Calculated properties

crystal	system	method	remark	activation barrier (from the adsorbed state) [eV]	transition-state energy (relative to the separated reactants) [eV]	reverse barrier (from the adsorbed products) [eV]	overall barrier (largest rise from any state to a later one, desorption included) [eV]
α-cristobalite SiO2(101) surface with a single-silanol density of 4.9 nm⁻²	reaction O-H* + Y(MeCp)3 → O-Y(MeCp)2* + MeCpH (first ligand exchange), lateral cell area of 1.63 nm²	HSE06-D3(BJ)//r2SCAN+rVV10	r2SCAN+rVV10 missed its lab check on barriers	0.64	-0.81	0.87	0.76
Si(100)-2×1 saturated with coadsorbed NH2 and H (one pair per dimer, all NH2 on one side of the row)	reaction N-H* + GaMe3 → N-GaMe2* + CH4 (first ligand exchange), lateral cell size 1.18 nm²	rev-vdW-DF2//r2SCAN+rVV10	r2SCAN+rVV10 missed its lab check on barriers	1.24	0.33	1.87	1.24